We ran RPBE on CoSi (P213) (B20 structure, in tension along [111], other stresses relaxed) (remark: the same calculation in r2SCAN missed its lab check) and found that its ideal tensile strength (first peak of the true stress) is 28.0 GPa.
We ran r2SCAN on titanium disilicide (TiSi2) (P6_222) (C40 structure, in tension along [10-10], other stresses relaxed) (remark: this method missed its lab check) and found that its ideal tensile strength (first peak of the true stress) is 22.8 GPa and its ratio of the ideal strength to the Young's modulus is 0.070.
We ran rev-vdW-DF2 on hafnium disulfide (HfS2) (P-3m1) (1T polytype, in tension along [2-1-10], other stresses relaxed) (remark: the same calculation in r2SCAN+rVV10 missed its lab check; in r2SCAN+rVV10 an instability sets in before the peak) and found that its ideal tensile strength (first peak of the true stress) is 18.2 GPa.
We ran r2SCAN on iron monoaluminide (FeAl) (Pm-3m) (in tension along [100], other stresses relaxed) (remark: this method missed its lab check; a lower, probably false magnetic state was set aside; run without spin, though a magnetic state lies lower at the highest stress; in r2SCAN an instability sets in before the peak) and found that its ideal tensile strength (first peak of the true stress) is 23.2 GPa and its ratio of the ideal strength to the Young's modulus is 0.115.
We ran r2SCAN on ordered Sn-for-Al substitution (1 per 8 Al sites) in aluminum nitride (AlN) (P6_3mc) (wurtzite structure, neutral Al7SnN8 cell of symmetry Cm, in tension along [0001], other stresses relaxed) (remark: not checked against measurements; the cell distorts with no load, and only one orientation of that was followed; earlier instabilities weren't tested) and found that its ideal tensile strength (first peak of the true stress) is 29.5 GPa, its engineering tensile strain at the peak stress is 11.9 % and its change in the ideal tensile strength from the pure host's is -31.0 %.
When zirconium disilicide (ZrSi2) (Cmcm) (C49 structure, axes c < a < b, in tension along [100], other stresses relaxed) is calculated with PBEsol (remark: the same calculation in r2SCAN missed its lab check; in r2SCAN an instability sets in before the peak), the ideal tensile strength (first peak of the true stress) is 23.1 GPa.
When beryllium (Be) (P6_3/mmc) (in tension along [2-1-10], other stresses relaxed) is calculated with PBEsol (remark: the same calculation in r2SCAN missed its lab check), the ideal tensile strength (first peak of the true stress) is 21.3 GPa.
We ran r2SCAN on aluminum phosphide (AlP) (F-43m) (in tension along [110], other stresses relaxed) (remark: this method missed its lab check) and found that its ideal tensile strength (first peak of the true stress) is 19.0 GPa and its ratio of the ideal strength to the Young's modulus is 0.138.